Simulation summary

W<sub>3</sub>SnC (Pm-3m) by SevenNet-l3i5 (machine-learned potential) => E<sub>f</sub> 0.33 eV/atom
HfNb2CN2 (C2/c) by PET-OMat-S (machine-learned potential) => E<sub>f</sub> -1.11 eV/atom
InCl, freestanding sheet by DFT-LDA (remark: doubtful: it includes the strain energy of another functional's geometry) => E<sub>f</sub> -0.78 eV/atom
AgZrS<sub>2</sub> (R3m) by DFT (PBE) => E<sub>f</sub> -0.97 eV/atom